Simulation summary

HSE06 hybrid DFT run on near-interface hydrogen interstitial in Al2O3/4H-SiC(0001), 2.5 Å into the 4H-SiC from interface 2, the C face, (000-1), of 4H-SiC against Al2O3, bonded to 1 C + 1 Si at charge +1, bonded to 1 C at charge -1 (remark: one site in one model; a metastable level; this method missed its lab check; includes rebonding) finished: vertical 0-to--1 level measured from the valence band maximum of 4H-SiC = 3.12 eV, E(q = -1, geometry of q = 0) − E(q = -1, relaxed geometry) = 1.31 eV, vertical -1-to-0 level measured from the valence band maximum of 4H-SiC = 0.56 eV, E(q = 0, geometry of q = -1) − E(q = 0, relaxed geometry) = 1.25 eV, offset ΔQ of the potential energy minima in the configuration coordinate diagram, 0/-1 = 4.3 amu^½ Å
HSE06 hybrid DFT run on C on Si's site near the interface of SiO2 on 4H-SiC(1-100), 0.3 Å into the amorphous SiO2 from interface 1, at a site bonded to 1 C + 3 O (remark: one site in one model; one charge is only metastable; this method missed its lab check) finished: vertical +2-to-+1 level measured from the valence band maximum of 4H-SiC = 0.02 eV, E(q = +1, geometry of q = +2) − E(q = +1, relaxed geometry) = 0.45 eV, offset ΔQ of the potential energy minima in the configuration coordinate diagram, +2/+1 = 1.3 amu^½ Å